{"formula": "free-standing rutile (P42/mnm) TiO2(110) slab with 6 cation layers", "case": "bare 2×1 supercell of 38 Å² with 1 Be substituting for Ti and 1 O vacancy, dopants in cation layer 2 from the surface", "xc": "one-shot HSE06 on r²SCAN+rVV10 orbitals and geometries", "remark": "not checked against measurements", "solution energy (taking up wurtzite BeO and giving off rutile TiO2) [eV per Be]": 2.068}
{"formula": "a free-standing (100) film of 6 cation layers cut from polar orthorhombic (Pca21) HfO2", "case": "polar axis c, 1×2 cell, bare, doped with 1 Be for Hf and 1 O vacancy per 51 Å² cell, dopants in the second cation layer", "xc": "one-shot HSE06 on r²SCAN+rVV10 orbitals and geometries", "remark": "not checked against measurements", "incorporation energy per Be dopant from wurtzite BeO, with monoclinic HfO2 as by-product [eV per Be]": 1.222}